According to GW (G0W0 from PBE), ScTaO4 (No. 115) has a calculated minimum direct band gap of 4.314 eV.